First-principles data

With DFT-r2SCAN, we obtain for the monoclinic Ti3Se4 (1 1 0) surface [C2/m] (film thickness 16.6 Å) an electron work function of 4.56 eV.
Calculations on Fe4Pd5 [I4/mmm] with MEAM (force field) yield a mean atomic volume of 13.7 Å3/atom.